DFT (r2SCAN) run on CuIn7Se10 (P1, no. 1) finished: ΔEf = -0.6 eV/atom
DFT (r2SCAN) run on Cs2RbTlCu4Ge4Se12(110) slab (P4cc, no. 103) finished: specific surface energy = 0.2 J/m^2
DFT-PBEsol run on Cs2RbH3 (P-3m1, no. 164) finished: average volume per atom = 25 Å^3/atom
DFT (r2SCAN) run on YCu3Sc2S6 (R3, no. 146) finished: mass density = 4.14 g cm⁻³, energy relative to competing phases = 6 meV atom⁻¹, energy of cohesion = 4.99 eV/atom
DFT (r2SCAN) run on Al2Si2O7 (C2/c, no. 15), temperature: 300 finished: κL,c(300 K) from DFT (r2SCAN) + phonon BTE = 23.04 W/mK
r2SCAN+rVV10 run on AlZrTe (P4/nmm, no. 129) finished: mass density = 6.12 g cm⁻³, energy relative to competing phases = 135 meV atom⁻¹, energy of cohesion = 4.78 eV/atom, density of states at the Fermi energy = 0.44 per eV per atom
r2SCAN+rVV10 run on ZnCoS2 (P-4m2) finished: average volume per atom = 19 Å^3/atom
r2SCAN+rVV10 run on tetragonal SiS2 (I-42d), (110) surface finished: VBM depth below vacuum = 7.0 eV